DFT results

With DFT (r2SCAN), we obtain for the 121Sb Mössbauer effect in CaPt4Sb2 (space group P4_2/mnm, no. 136) an isomer shift against InSb (Sb) of 2.16 mm/s, a quadrupole coupling (Sb) of -1.67 mm/s, a field gradient Vzz (Sb) of 3.82 ×10²¹ V/m² and a field gradient's asymmetry (Sb) of 0.22.
With r²SCAN+rVV10, we obtain for the 121Sb Mössbauer effect in Cu2MgSbSe4 (space group I-42m, no. 121) an isomer shift against InSb (Sb) of -5.38 mm/s, a quadrupole coupling (Sb) of -1.11 mm/s, a field gradient Vzz (Sb) of 2.53 ×10²¹ V/m² and a field gradient's asymmetry (Sb) of 0.00.
With r²SCAN+rVV10, we obtain for the 121Sb Mössbauer effect in SbICl8 (space group P4_1, no. 76) an isomer shift against InSb (Sb) of 4.43 mm/s, a quadrupole coupling (Sb) of 2.96 mm/s, a field gradient Vzz (Sb) of -6.74 ×10²¹ V/m² and a field gradient's asymmetry (Sb) of 0.42.
With DFT (r2SCAN), we obtain for the 121Sb Mössbauer effect in Pt3Sb2S2 (space group I2_13, no. 199) an isomer shift against InSb (Sb) of -2.90 mm/s, a quadrupole coupling (Sb) of -6.79 mm/s, a field gradient Vzz (Sb) of 15.5 ×10²¹ V/m² and a field gradient's asymmetry (Sb) of 0.00.
Calculations on the 121Sb Mössbauer effect in Zr4Sb3 (space group I-43d, no. 220) with DFT (r2SCAN) yield an isomer shift against InSb (Sb) of 1.99 mm/s, a quadrupole coupling (Sb) of -2.45 mm/s, a field gradient Vzz (Sb) of 5.60 ×10²¹ V/m² and a field gradient's asymmetry (Sb) of 0.00.
With r²SCAN+rVV10, we obtain for the 121Sb Mössbauer effect in Sb2SeS2 (space group R-3m, no. 166) an isomer shift against InSb (Sb) of -7.69 mm/s, a quadrupole coupling (Sb) of 0.28 mm/s, a field gradient Vzz (Sb) of -0.64 ×10²¹ V/m² and a field gradient's asymmetry (Sb) of 0.00.
With r²SCAN+rVV10, we obtain for the 121Sb Mössbauer effect in ordered Rb0.5Na0.5CdSb (space group P-3m1, no. 164) an isomer shift against InSb (Sb) of 0.57 mm/s, a quadrupole coupling (Sb) of 6.09 mm/s, a field gradient Vzz (Sb) of -13.9 ×10²¹ V/m² and a field gradient's asymmetry (Sb) of 0.00.
Calculations on the 121Sb Mössbauer spectrum of LaSbO (space group I4/mmm) with DFT (r2SCAN) yield an isomer shift against InSb (Sb) of -1.30 mm/s, a quadrupole coupling (Sb) of 18.43 mm/s, a field gradient Vzz (Sb) of -42.0 ×10²¹ V/m² and a field gradient's asymmetry (Sb) of 0.17.
Calculations on the 121Sb Mössbauer spectrum of La2ScSb2 (space group P4/mbm) with r²SCAN+rVV10 yield an isomer shift against InSb (Sb) of 1.33 mm/s, a quadrupole coupling (Sb) of 1.95 mm/s, a field gradient Vzz (Sb) of -4.44 ×10²¹ V/m² and a field gradient's asymmetry (Sb) of 0.51.
Calculations on the 121Sb Mössbauer effect in USbTe (space group P4/nmm, no. 129) with r²SCAN+rVV10 yield an isomer shift against InSb (Sb) of -0.78 mm/s, a quadrupole coupling (Sb) of 17.43 mm/s, a field gradient Vzz (Sb) of -39.8 ×10²¹ V/m² and a field gradient's asymmetry (Sb) of 0.00.
With r²SCAN+rVV10, we obtain for the 121Sb Mössbauer spectrum of Ba6Sb2PI3 (space group C2/m) an isomer shift against InSb (Sb) of 1.16 mm/s, a quadrupole coupling (Sb) of -2.06 mm/s, a field gradient Vzz (Sb) of 4.71 ×10²¹ V/m² and a field gradient's asymmetry (Sb) of 0.00.
Calculations on the 121Sb Mössbauer effect in Zr3C2Sb (space group P6_3/mmc, no. 194) with DFT (r2SCAN) yield an isomer shift against InSb (Sb) of 0.11 mm/s, a quadrupole coupling (Sb) of 10.07 mm/s, a field gradient Vzz (Sb) of -23.0 ×10²¹ V/m² and a field gradient's asymmetry (Sb) of 0.00.
Calculations on the 121Sb Mössbauer effect in FeIn2SbO7 (space group Imma, no. 74) with DFT (r2SCAN) yield an isomer shift against InSb (Sb) of 8.31 mm/s, a quadrupole coupling (Sb) of -4.33 mm/s, a field gradient Vzz (Sb) of 9.87 ×10²¹ V/m² and a field gradient's asymmetry (Sb) of 0.35.
With DFT (r2SCAN), we obtain for the 121Sb Mössbauer effect in Zr12Al3Sb (space group Pmmm, no. 47) an isomer shift against InSb (Sb) of 2.47 mm/s, a quadrupole coupling (Sb) of -0.56 mm/s, a field gradient Vzz (Sb) of 1.29 ×10²¹ V/m² and a field gradient's asymmetry (Sb) of 0.25.
Calculations on the 121Sb Mössbauer effect in monoclinic double perovskite Sr2CrSbO6 (space group C2/m, no. 12) with DFT (r2SCAN) yield an isomer shift against InSb (Sb) of 8.82 mm/s, a quadrupole coupling (Sb) of 0.26 mm/s, a field gradient Vzz (Sb) of 0.59 ×10²¹ V/m² and a field gradient's asymmetry (Sb) of 0.98.
Calculations on the 121Sb Mössbauer spectrum of MgSb2Te4 (space group C2/m) with r²SCAN+rVV10 yield an isomer shift against InSb (Sb) of -6.81 mm/s, a quadrupole coupling (Sb) of -1.34 mm/s, a field gradient Vzz (Sb) of 3.07 ×10²¹ V/m² and a field gradient's asymmetry (Sb) of 0.60.
With DFT (r2SCAN), we obtain for the 121Sb Mössbauer effect in Mn2Pd8Sb (space group C2/m, no. 12) an isomer shift against InSb (Sb) of 1.36 mm/s, a quadrupole coupling (Sb) of 3.66 mm/s, a field gradient Vzz (Sb) of -8.34 ×10²¹ V/m² and a field gradient's asymmetry (Sb) of 0.01.
With DFT (r2SCAN), we obtain for the 121Sb Mössbauer effect in KNa4SbO5 (space group C2/m, no. 12) an isomer shift against InSb (Sb) of 6.73 mm/s, a quadrupole coupling (Sb) of -11.37 mm/s, a field gradient Vzz (Sb) of 25.9 ×10²¹ V/m² and a field gradient's asymmetry (Sb) of 0.08.
Calculations on the 121Sb Mössbauer effect in PdSbTe (space group P2_1/c, no. 14) with r²SCAN+rVV10 yield an isomer shift against InSb (Sb) of -2.25 mm/s, a quadrupole coupling (Sb) of -9.46 mm/s, a field gradient Vzz (Sb) of 21.6 ×10²¹ V/m² and a field gradient's asymmetry (Sb) of 0.26.
With r²SCAN+rVV10, we obtain for the 121Sb Mössbauer effect in AgInSbSe4 (space group Imma, no. 74) an isomer shift against InSb (Sb) of -4.21 mm/s, a quadrupole coupling (Sb) of -0.81 mm/s, a field gradient Vzz (Sb) of 1.85 ×10²¹ V/m² and a field gradient's asymmetry (Sb) of 0.53.
With DFT (r2SCAN), we obtain for the 121Sb Mössbauer effect in TmZrSb (space group I4/mmm, no. 139) an isomer shift against InSb (Sb) of 2.19 mm/s, a quadrupole coupling (Sb) of -0.78 mm/s, a field gradient Vzz (Sb) of 1.78 ×10²¹ V/m² and a field gradient's asymmetry (Sb) of 0.00.
Calculations on the 121Sb Mössbauer effect in Cs2InSbI6 (space group R-3, no. 148) with r²SCAN+rVV10 yield an isomer shift against InSb (Sb) of -7.48 mm/s.
With DFT (r2SCAN), we obtain for the 121Sb Mössbauer effect in Y4SnCSb (space group Cmcm, no. 63) an isomer shift against InSb (Sb) of 1.69 mm/s, a quadrupole coupling (Sb) of 3.57 mm/s, a field gradient Vzz (Sb) of -8.15 ×10²¹ V/m² and a field gradient's asymmetry (Sb) of 0.08.
Calculations on the 121Sb Mössbauer effect in BaPd2GaSb (space group P4/nmm, no. 129) with DFT (r2SCAN) yield an isomer shift against InSb (Sb) of 0.88 mm/s, a quadrupole coupling (Sb) of -4.13 mm/s, a field gradient Vzz (Sb) of 9.42 ×10²¹ V/m² and a field gradient's asymmetry (Sb) of 0.00.